1. MgZn2S2Se [#119]: r2SCAN unit cell dimension a 3.939 Å, lattice parameter c 16.70 Å, mass per unit volume 3.820 g cm⁻³, ⟨dNN⟩ 2.387 Å, d_min(Zn–first shell) 2.361 Å, d_max from Zn to its first coordination shell 2.439 Å
2. B2NAs [I-42d]: PET-MAD-S 1.6 (machine-learned potential) orientation-averaged phonon thermal conductivity at 300 K 76.67 W m⁻¹ K⁻¹, phonon thermal conductivity κph in the plane normal to c at 300 K 80.06 W m⁻¹ K⁻¹, c-axis phonon thermal conductivity κph at T = 300 K 69.89 W m⁻¹ K⁻¹, orientation-averaged phonon thermal conductivity at 300 K for isotopically pure material 77.76 W m⁻¹ K⁻¹
3. Heusler MnRh2Sn [#225]: r2SCAN (remark: without LO-TO splitting) highest Γ-point phonon frequency 215 cm^-1
4. ordered AlSb0.6As0.4 [#8]: DD-RSH-CAM calculated band gap 1.76 eV
5. KRb3Cl4F4 [Amm2]: MS0 cell volume per atom 24.5 Å^3/atom
6. NaTl3Br4 [#65], +3% axial strain in the [010] direction: PBEsol energy difference ΔE with respect to the unstrained lattice 3.623 meV/atom, σ (uniaxial, tension positive) 1.084 GPa
7. Cd3ZnS3Se [R3m]: PBEsol cell volume per atom 24.0 Å^3/atom
8. Zr2RuZn [#123]: SCAN+rVV10 cell volume per atom 17.7 Å^3/atom